First-principles data

PBEsol+DMFT run on B2 RhAl (space group Pm-3m) finished: largest paramagnetic-state d-shell local moment at long times = 0.030 μB, maximum instantaneous local moment of a d shell = 1.119 μB, mass enhancement m*/m = 1.070
PBEsol+DMFT run on CoSe (cobalt(II) selenide), 2D sheet, untwisted bilayer, Se facing a hollow of the other layer finished: largest paramagnetic-state d-shell local moment at long times = 0.327 μB, maximum instantaneous local moment of a d shell = 1.527 μB, mass enhancement m*/m = 1.606
PBEsol+DMFT run on monoclinic Sr2Fe2Bi2N (space group C2/m, No. 12) (remark: not the ground state) finished: largest paramagnetic-state d-shell local moment at long times = 0.948 μB, maximum instantaneous local moment of a d shell = 2.019 μB, mass enhancement m*/m = 2.028
PBEsol+DMFT run on tetragonal MnIrPt2 (space group P4/mmm, No. 123) (remark: not the ground state) finished: largest paramagnetic-state d-shell local moment at long times = 3.574 μB, maximum instantaneous local moment of a d shell = 3.753 μB
PBEsol+DMFT run on hexagonal Ti2ON (space group P-62m, No. 189), 2/2 superlattice finished: largest paramagnetic-state d-shell local moment at long times = 0.121 μB, maximum instantaneous local moment of a d shell = 1.489 μB, mass enhancement m*/m = 1.190
PBEsol+DMFT run on tetragonal TaNb2Ge2 (space group P4/mbm, No. 127) finished: largest paramagnetic-state d-shell local moment at long times = 0.061 μB, maximum instantaneous local moment of a d shell = 1.717 μB, mass enhancement m*/m = 1.052
PBEsol+DMFT run on rock-salt titanium mononitride finished: largest paramagnetic-state d-shell local moment at long times = 0.090 μB, maximum instantaneous local moment of a d shell = 1.426 μB, mass enhancement m*/m = 1.186
PBEsol+DMFT run on trigonal CMo2 (space group P-3m1, No. 164) finished: largest paramagnetic-state d-shell local moment at long times = 0.086 μB, maximum instantaneous local moment of a d shell = 1.748 μB, mass enhancement m*/m = 1.105
PBEsol+DMFT run on tetragonal OsMnSn4 (space group I422, No. 97) finished: largest paramagnetic-state d-shell local moment at long times = 2.785 μB, maximum instantaneous local moment of a d shell = 3.087 μB
PBEsol+DMFT run on TaIrRhZn (space group I-4m2) finished: largest paramagnetic-state d-shell local moment at long times = 0.048 μB, maximum instantaneous local moment of a d shell = 1.188 μB, mass enhancement m*/m = 1.029
PBEsol+DMFT run on monoclinic MnPtSe2S2 (space group P21/m, No. 11), 2/2 superlattice finished: largest paramagnetic-state d-shell local moment at long times = 3.343 μB, maximum instantaneous local moment of a d shell = 3.557 μB
PBEsol+DMFT run on tetragonal Mn2Co4AlGe (space group P4/mmm, No. 123), 1/1 superlattice finished: largest paramagnetic-state d-shell local moment at long times = 3.323 μB, maximum instantaneous local moment of a d shell = 3.522 μB
PBEsol+DMFT run on monoclinic Hf2CoSb (space group P21/m, No. 11) finished: largest paramagnetic-state d-shell local moment at long times = 0.124 μB, maximum instantaneous local moment of a d shell = 1.442 μB, mass enhancement m*/m = 1.119
PBEsol+DMFT run on tetragonal MoWB (space group P4/mbm, No. 127), 1/1 superlattice finished: largest paramagnetic-state d-shell local moment at long times = 0.000 μB, maximum instantaneous local moment of a d shell = 1.728 μB, mass enhancement m*/m = 1.053
PBEsol+DMFT run on hexagonal ordered GdNiSn0.5Ge0.5 (space group P-6m2, No. 187), 1/1 superlattice finished: largest paramagnetic-state d-shell local moment at long times = 0.083 μB, maximum instantaneous local moment of a d shell = 1.028 μB, mass enhancement m*/m = 1.250
PBEsol+DMFT run on L12 FePt3 (remark: not the ground state) finished: largest paramagnetic-state d-shell local moment at long times = 2.892 μB, maximum instantaneous local moment of a d shell = 3.037 μB
PBEsol+DMFT run on orthorhombic Y2MnRh2 (space group Immm, No. 71) finished: largest paramagnetic-state d-shell local moment at long times = 3.789 μB, maximum instantaneous local moment of a d shell = 3.904 μB
PBEsol+DMFT run on tetragonal Co2ZrSi2 (space group I4/mmm, No. 139) finished: largest paramagnetic-state d-shell local moment at long times = 0.127 μB, maximum instantaneous local moment of a d shell = 1.355 μB, mass enhancement m*/m = 1.235
PBEsol+DMFT run on tetragonal MgNd2CoCd (space group P4/mmm, No. 123) finished: largest paramagnetic-state d-shell local moment at long times = 0.074 μB, maximum instantaneous local moment of a d shell = 1.324 μB, mass enhancement m*/m = 1.051
PBEsol+DMFT run on Fe2CoGa4 (space group I4/mmm) finished: largest paramagnetic-state d-shell local moment at long times = 0.347 μB, maximum instantaneous local moment of a d shell = 1.739 μB, mass enhancement m*/m = 1.469
PBEsol+DMFT run on A15 V3Pd finished: largest paramagnetic-state d-shell local moment at long times = 0.406 μB, maximum instantaneous local moment of a d shell = 1.964 μB, mass enhancement m*/m = 1.423
PBEsol+DMFT run on tetragonal MoRh (space group P4/mmm, No. 123) finished: largest paramagnetic-state d-shell local moment at long times = 0.098 μB, maximum instantaneous local moment of a d shell = 1.776 μB, mass enhancement m*/m = 1.135
PBEsol+DMFT run on Mn6CoNi (space group P-6m2), 1 + 1 superlattice finished: largest paramagnetic-state d-shell local moment at long times = 0.611 μB, maximum instantaneous local moment of a d shell = 2.137 μB, mass enhancement m*/m = 1.609
PBEsol+DMFT run on tetragonal SmCoSi (space group P4/nmm, No. 129) finished: largest paramagnetic-state d-shell local moment at long times = 0.194 μB, maximum instantaneous local moment of a d shell = 1.392 μB, mass enhancement m*/m = 1.209
PBEsol+DMFT run on BaMgCoGa2 (space group P4/mmm) finished: largest paramagnetic-state d-shell local moment at long times = 0.146 μB, maximum instantaneous local moment of a d shell = 1.343 μB, mass enhancement m*/m = 1.172
PBEsol+DMFT run on tetragonal TiCo2Cu (space group P4/mmm, No. 123) finished: largest paramagnetic-state d-shell local moment at long times = 0.315 μB, maximum instantaneous local moment of a d shell = 1.619 μB, mass enhancement m*/m = 1.573
PBEsol+DMFT run on orthorhombic Ti2TaWMo2Co2 (space group Pmm2, No. 25), 1/1 superlattice finished: largest paramagnetic-state d-shell local moment at long times = 0.443 μB, maximum instantaneous local moment of a d shell = 1.728 μB, mass enhancement m*/m = 1.361
PBEsol+DMFT run on tetragonal LiCa2CuO4 (space group P4/mmm, No. 123) finished: largest paramagnetic-state d-shell local moment at long times = 0.025 μB, maximum instantaneous local moment of a d shell = 0.813 μB
PBEsol+DMFT run on hexagonal Ni3Sn (space group P63/mmc, No. 194) finished: largest paramagnetic-state d-shell local moment at long times = 0.088 μB, maximum instantaneous local moment of a d shell = 0.985 μB, mass enhancement m*/m = 1.514
PBEsol+DMFT run on Rh3Pt (space group I4/mmm) finished: largest paramagnetic-state d-shell local moment at long times = 0.160 μB, maximum instantaneous local moment of a d shell = 1.318 μB, mass enhancement m*/m = 1.202
PBEsol+DMFT run on FeSi2 (space group P4/mmm) finished: largest paramagnetic-state d-shell local moment at long times = 0.199 μB, maximum instantaneous local moment of a d shell = 1.573 μB, mass enhancement m*/m = 1.348
PBEsol+DMFT run on trigonal SrMgNi2Si2 (space group P-3m1, No. 164) finished: largest paramagnetic-state d-shell local moment at long times = 0.034 μB, maximum instantaneous local moment of a d shell = 0.935 μB, mass enhancement m*/m = 1.105